Simulation summary

r2SCAN+rVV10 predicts that S6 Tl3 Tm2 Y1 [C2/m] has a volume of 25 Å³ per atom.